DFT results

AsNaSr (F-43m, #216), (1 1 0) surface, film thickness 10.1 Å by SOGGA -> calculated band gap 0.90 eV
Ca2PdAu (Fm-3m) by HSE06 hybrid DFT -> calculated band gap 0.00 eV
Ti3WRu2, (110) film, about 9 Å thick, with Pt for the outermost Ru by HSE06 hybrid DFT -> calculated band gap 0.00 eV
SbSe$_{4}$Ti (C2/m, #12), 2D slab, 3 ML by HSE06+D3(BJ) -> calculated band gap 0.00 eV
LaO$_{2}$Y (R-3m, #166) by HSE06 hybrid DFT -> calculated band gap 0.00 eV
MnReAu2Ga4 (C2/m) by DFT (PBEsol) -> calculated band gap 0.00 eV
TaCu5 (P4/mmm), (110) surface, 5.7 Å film by HSE06 hybrid DFT -> calculated band gap 0.00 eV
AlAu$_{5}$ (P-62m, #189), (10-10) surface, film thickness 12.9 Å by HSE12s -> calculated band gap 0.00 eV
Si$_{4}$TaW (P4/mmm, #123), (1 1 0) surface, film thickness 11.4 Å by HSE06 hybrid DFT -> calculated band gap 0.00 eV
hexagonal holmium oxide, (0001) surface, film thickness 11.5 Å by HSE06 hybrid DFT (remark: not the ground state) -> calculated band gap 5.25 eV; vs measured: bulk Ho2O3 (Ia-3): band gap 5.42 eV
Hf2ZrSe6 (C2/m) by HSE06@PBE -> calculated band gap 1.22 eV
TiCu8 (I4/mmm), (110) surface, 10.9 Å film by OFR2 -> calculated band gap 0.00 eV
MoCo2Al (Fm-3m), (110) surface, 10.3 Å film by HSE06 hybrid DFT -> calculated band gap 0.00 eV
Nb3FeCu (Fmmm) by r2SCAN meta-GGA -> calculated band gap 0.00 eV
Ag$_{2}$Cu$_{3}$ (P4/nmm, #129) by r2SCAN meta-GGA -> calculated band gap 0.00 eV
TaTiW$_{2}$ (F-43m, #216) by N12 -> calculated band gap 0.00 eV
Cu$_{2}$Hf (P6/mmm, #191) by HSE06 hybrid DFT -> calculated band gap 0.00 eV
N$_{4}$TiVZr$_{2}$ (R3m, #160), (11-20) surface, film thickness 7.7 Å by r2SCAN+D3(BJ)-ATM -> calculated band gap 0.00 eV
Cu$_{2}$LaO$_{4}$Y (P-3m1, #164), (11-20) surface, film thickness 7.3 Å by HISS+SOC -> calculated band gap 3.94 eV
S$_{2}$Sc$_{3}$ (R-3c, #167), (0001) surface, film thickness 11.7 Å by r2SCAN meta-GGA -> calculated band gap 0.00 eV
InPdPt (C2/m, #12), (0 1 0) surface, film thickness 8.2 Å by r2SCAN meta-GGA -> calculated band gap 0.00 eV
Ir$_{2}$Lu$_{5}$ (C2/c, #15) by HISS -> calculated band gap 0.00 eV
Ge$_{7}$Nb$_{10}$ (P-31m, #162), (10-10) surface, film thickness 13.4 Å by HSE12s -> calculated band gap 0.00 eV
KRb3Cu2Au2Cl4Br8 (P-4m2) by HSE06 hybrid DFT (remark: doubtful: two programs disagree under PBEsol) -> calculated band gap 1.20 eV